Computed values

[HSE06 on r2SCAN+rVV10 geometries] rutile TiO2 with 1 Sn for Ti in 16 formula units, stress-free (remark: not checked against measurements): excess energy over the rutile end members, 0.937 TiO2 + 0.063 SnO2 = 21.1 meV per formula unit